Calculated properties

| compound | symmetry | case | theory | remark | ordinary Hall coefficient R$_{0}$ at 295 K in a weak field parallel to a (negative for electron-like carriers) [×10⁻¹⁰ m³/C] | R$_{H}$ (ordinary, B → 0, B ∥ c, T = 295 K, negative if electron-like) [×10⁻¹⁰ m³/C] | ordinary Hall coefficient R$_{0}$ in the weak-field limit at 295 K, averaged over directions (negative for electron-like carriers) [×10⁻¹⁰ m³/C] |
|---|---|---|---|---|---|---|---|
| HfIr3B4 | P63/m | r2SCAN structure | HSE06 + Boltzmann transport with a constant relaxation time | the same calculation in r2SCAN missed its lab check on Hall coefficients for a constant mean free path; so anisotropic that a polycrystal's value can lie far from the mean | -6.52 | 1.86 | -3.73 |